Simulation summary

Compound & Space group & Theory & Reflectance at 450 nm [%] & Reflectance at 550 nm [%] & Reflectance at 633 nm [%] & Reflectance at 650 nm [%] \\
\hline
copper vanadium sulfide CuV4S8 & F-43m & r²SCAN & 33 & 32 & 39 & 40 \\